Computed values

Formula, Space group, Case, Theory, Result
PtPS, P213, "(110) surface, 8.2 Å film", DFT-PBEsol, mean distance to the nearest neighbour 2.196 Å; distance between the film's outermost nuclei 7.866 Å; shortest distance between two atoms 2.077 Å
tantalum tin platinum selenide TaSnPt₂Se₈, "Pm, #6", "two-dimensional (2D) nanosheet, 1L", r2SCAN+D3(BJ), mean distance to the nearest neighbour 2.537 Å; height between the outermost atoms 3.211 Å; lattice constant a 3.678 Å; lattice constant b 12.93 Å
LaIrZn intermetallic, "Pnma, #62", "(001) surface, film thickness 12.3 Å", DFT (r2SCAN), mean distance to the nearest neighbour 2.681 Å; distance between the film's outermost nuclei 11.27 Å; shortest distance between two atoms 2.583 Å
Ni2In3, P-3m1, "(11-20) surface, 4.4 Å film", DFT (r2SCAN), mean distance to the nearest neighbour 2.609 Å; distance between the film's outermost nuclei 2.762 Å; shortest distance between two atoms 2.591 Å